Calculated properties

[r2SCAN+U+rVV10] Fe4In5MnO15 (Cmcm, No. 63): ρ = 6.20 g cm⁻³, signed distance to the hull of all other phases (positive above) = 9 meV/atom
[r2SCAN meta-GGA] N8Nb4Zr3 (P2/m, No. 10): modulus of rigidity = 157 GPa, Young's modulus (Y) = 391 GPa
[r2SCAN meta-GGA] Cu3Te5Ti2Tl (Cmcm, No. 63) (remark: the magnetic order is undecided): largest atomic magnetic moment = 0.98 Bohr magnetons, magnetic polarization J = 0.09 T, magnitude of the spin polarisation P at the Fermi energy = 75 %, energy of the lowest non-ferromagnetic order relative to the ferromagnetic state = 2 meV per magnetic atom
[r2SCAN+rVV10] ordered Sn0.5Ge0.5O2 (I41/amd, No. 141): cell volume per atom = 11.3 Å3/atom
[r2SCAN meta-GGA] CoMn3Ta2 (R-3m, No. 166), (12-32) face: surface energy per unit area = 2.72 J m-2
[r2SCAN+U+rVV10] BiTiSiO5 (P212121): cell volume per atom = 12.3 Å3/atom
[r2SCAN meta-GGA] Nb2O9V4 (Cc, No. 9), (102) face: surface energy per unit area = 1.43 J m-2
[r2SCAN meta-GGA] Fe2Lu2ScSi3 (Cmcm, No. 63): net spin moment = 0.00 Bohr magnetons per atom
[r2SCAN meta-GGA] PmSn3U (C2/m, No. 12): ΔEf = -0.47 eV per atom
[r2SCAN meta-GGA] N3PtTi4 (P-6m2, No. 187): modulus of rigidity = 95.5 GPa, Young's modulus (Y) = 254 GPa
[r2SCAN+rVV10] GeSc2Se5 (C2/m, No. 12): ρ = 4.67 g cm⁻³, signed distance to the hull of all other phases (positive above) = 32 meV/atom, E_coh per atom = 4.57 eV per atom
[r2SCAN meta-GGA] AuMnNbSiSn (Cmc21, No. 36) (remark: the magnetic order is undecided): net spin moment = 0.76 Bohr magnetons per atom
[the filling of voids (the only filling that fitted)] V3Mn2Si3 (P63/mcm), element: N: nitrogen uptake in atoms per formula unit = 1
[r2SCAN meta-GGA] Fe5PbY12 (Immm, No. 71) (remark: the magnetic order is undecided): largest atomic magnetic moment = 2.74 Bohr magnetons, magnetic polarization J = 0.00 T, magnitude of the spin polarisation P at the Fermi energy = 0.00 %, energy of the lowest non-ferromagnetic order relative to the ferromagnetic state = -1 meV per magnetic atom
[r2SCAN+rVV10] BiMoSbSe5 (P1): ΔEf = -0.45 eV per atom
[r2SCAN+U+rVV10] BiNi2O6Ti (R-3, No. 148): ρ = 7.02 g cm⁻³, signed distance to the hull of all other phases (positive above) = 51 meV/atom